{"compound": "YCuAg", "space_group": "Cmcm, #63", "method": "PBEsol", "minimum optical phonon frequency ω_min at the Γ point (imaginary modes negative) [cm-1]": 82.03, "electron-phonon coupling parameter": 0.332, "electron mean free path (EMFP) at room temperature [nm]": 7.381}
{"compound": "In3Ga4As7", "space_group": "R3m", "method": "PBEsol", "minimum optical phonon frequency ω_min at the Γ point (imaginary modes negative) [cm-1]": 28.15, "average κ_L at room temperature [W/mK]": 13.43, "lattice thermal conductivity perpendicular to the c axis at room temperature [W/mK]": 14.70, "κ_ph ∥ c at room temperature [W/mK]": 10.88, "directionally averaged lattice thermal conductivity at room temperature without isotope scattering [W/mK]": 13.51}
{"compound": "tungsten digermanide (WGe2)", "space_group": "I4/mmm, #139", "system": "uniaxially strained by +1.5% along [100]", "method": "HSE06", "minimum optical phonon frequency ω_min at the Γ point (imaginary modes negative) [cm-1]": 161.7}
{"compound": "antiperovskite K3OI", "method": "LDA", "minimum optical phonon frequency ω_min at the Γ point (imaginary modes negative) [cm-1]": 75.95}